Calculated properties

Within HSE06 hybrid DFT, Bi on Hf's site in HfSiO4 [I41/amd] (charge 0, spin 1/2, about D2d symmetry, nucleus: O with 1 Si at 1.63 Å, 1 Hf at 2.20 Å and 1 Bi at 2.21 Å, 2.21 Å from the atom with the most spin, mean of 4 alike) is found to have a p contribution to the site's PAW-sphere spin magnetisation of 0.085 electrons.